Calculated properties

BaHCl$_{2}$ [P2/m] was studied in PBEsol, where its static ε$_{r}$ equals 8.3.

Within PBEsol, Cd4ZnHgS4Se2 [Cm] (remark: doubtful) is found to have a static ε$_{r}$ of 11.8.

calcite-type ScBO3 [R-3c] was studied in PBEsol, where its static ε$_{r}$ equals 14.5.

CdGa2GeN4 [I-42m] was studied in PBEsol (remark: doubtful), where its static ε$_{r}$ equals 11.4.

Within PBEsol, Al$_{4}$Si$_{2}$SeS [I$\bar{4}$] is found to have a static ε$_{r}$ of 13.5.

MgAl$_{2}$SeS$_{3}$ [Cm] was studied in PBEsol, where its static ε$_{r}$ equals 7.6.

Within PBEsol, NaLi$_{2}$Lu$_{3}$Rh$_{3}$Sb$_{3}$ [Imm2] (remark: doubtful) is found to have a static ε$_{r}$ of 29.3.

Within PBEsol, Na5AsO4Te [P4/nmm] is found to have a static ε$_{r}$ of 7.0.